D023 ZrAl3 in I4/mmm was studied in DFT-PBEsol, where its lattice constant a equals 3.987 Å and its lattice constant c equals 17.19 Å. As measured, it has a = 4.011, c = 17.32 Å (ZrAl3 type (DO23)).
Within DFT-r2SCAN, orthorhombic MgZn2Te3 in Imm2 is found to have a lattice constant a of 4.393 Å, a lattice constant b of 13.22 Å, a lattice constant c of 6.252 Å, a density of 4.918 g/cm³, a mean distance to the nearest neighbour of 2.671 Å and a shortest distance between two atoms of 2.649 Å.